θ-TaN (space group P-6m2), Cr on Ta's site next to a vacancy of Ta, in the lowest form on its migration path / DFT-PBEsol (remark: not checked against measurements) / trace of the relaxation volume tensor: -8.4 Å³ / local magnetic moment on the solute atom: 0.0 μB / defect-induced change in total magnetic moment: 0.0 μB
β-Si3N4 (0001) surface holding 6.0 F atoms and 6.0 NH species per nm², Zr atom (bonded to 4 Cl, and to F of the surface) of intact adsorbed ZrCl4, coverage = 0.67/nm2 / r2SCAN on r2SCAN+rVV10 geometries (remark: less sure, as electrons probably drifted into a level that the hole pulls down) / atoms-in-molecules (AIM) charge on Zr with the core vacancy present and its charge counted: 2.30 e / extra electrons in the adsorbate's Bader volumes with the core hole relative to the ground state (overestimate of charge transfer): 0.10
hydroxylated cubic bixbyite Y2O3(111) at a bridging OH coverage of 3.1 per nm², band of the O-H stretch of OH bonded to three Y (2 modes per cell) at the reacting site before the step O-H* + MoO2Cl2 → O-MoO2Cl* + HCl, cell area 1.9 nm² / rev-vdW-DF2 (remark: not checked against measurements) / integrated IR absorption intensity per cell, polarised along the surface normal: 19 km/mol
bilayer of HfSSe (Se-Hf-S from the bottom) on GaSe sliding from AbbA BaC to AbbA CbA stacking, bottom-up stacking notation, uppercase anions, strained into a commensurate 1×1 cell / DFT (LDA) (remark: not checked against measurements) / a: 3.663 Å / change in electrostatic potential difference across the slab (vacuum above minus vacuum below): -70.5 mV / 2D ferroelectric polarization (half the magnitude of the out-of-plane dipole change per area on switching): 0.312 pC/m / sliding barrier out of AbbA CbA stacking: 25.94 meV per unit cell / sliding barrier per area (out of AbbA CbA stacking): 2.232 meV/Å² / sliding barrier out of AbbA BaC stacking: 6.60 meV per unit cell